Simulation summary

[DD-r2SCANH with spin-orbit coupling] Ba2TaO3N [Cmc21]: smallest vertical gap relative to the band gap E_g, both from DD-r2SCANH = 0.00 eV